AFQMC predicts that trigonal barium zinc oxysulfide in P3m1 has a cohesive energy of 4.223 eV atom⁻¹.

AFQMC gives rock-salt PbSe in Fm-3m a cohesive energy of 3.533 eV atom⁻¹. Experiment gives it a cohesive energy of 523 kJ/mol, or 2.71 eV per atom (heats of formation).

AFQMC gives monoclinic cesium tetrafluoroarsenite in C2 a cohesive energy of 3.737 eV atom⁻¹.

AFQMC gives MgB2Se2S2 in Cm a cohesive energy of 4.171 eV atom⁻¹.

AFQMC gives triclinic SeTe₂ in P1 a cohesive energy of 2.453 eV atom⁻¹.

AFQMC predicts that orthorhombic Ba₃SeTe₂ in Immm has a cohesive energy of 4.327 eV atom⁻¹.

AFQMC gives SrPbTe2 in R-3m a cohesive energy of 3.643 eV atom⁻¹.

AFQMC predicts that Cs2Cu2SSe in Amm2 has a cohesive energy of 3.270 eV atom⁻¹.

AFQMC predicts that CuBOSe in Cc has a cohesive energy of 4.651 eV atom⁻¹.

AFQMC predicts that MgGeP2O8 in C2/m has a cohesive energy of 5.282 eV atom⁻¹.

AFQMC gives monoclinic Ga₂SSe₂ in Cm a cohesive energy of 3.573 eV atom⁻¹.

AFQMC gives orthorhombic Al₄PAsSb₂ in Pmm2 a cohesive energy of 3.756 eV atom⁻¹.

AFQMC predicts that BaAsH in P21/m has a cohesive energy of 3.264 eV atom⁻¹.

AFQMC predicts that rhombohedral AuSiAs in R3m has a cohesive energy of 3.833 eV atom⁻¹.

AFQMC gives SrSiN2 in I-42d a cohesive energy of 5.349 eV atom⁻¹.

AFQMC predicts that zinc-blende GaP in F-43m has a cohesive energy of 3.758 eV atom⁻¹. In the lab, it shows a cohesive energy of 165.8 kcal/mol, or 3.595 eV per atom.

AFQMC gives cubic ZnTlF₃ in Pm-3m a cohesive energy of 3.596 eV atom⁻¹.

AFQMC predicts that Cs2H2SSe in P1 has a cohesive energy of 2.878 eV atom⁻¹.

AFQMC gives orthorhombic SrCa₂O₃ in Immm a cohesive energy of 5.182 eV atom⁻¹.

AFQMC predicts that orthorhombic NaLiO in Cmmm has a cohesive energy of 3.441 eV atom⁻¹.

AFQMC predicts that rhombohedral NaAuF₂ in R-3m has a cohesive energy of 3.445 eV atom⁻¹.

AFQMC gives orthorhombic dipotassium disulfide in Immm a cohesive energy of 3.031 eV atom⁻¹.

AFQMC predicts that InAlPAs in Pmm2 has a cohesive energy of 3.647 eV atom⁻¹.

AFQMC gives stishovite (silicon(IV) oxide) a cohesive energy of 6.374 eV atom⁻¹. In the lab, SiO2 (P42/mnm) shows a cohesive energy of 1809.7 kJ/mol (stishovite, 298 K, enthalpy of atomisation from thermochemical data).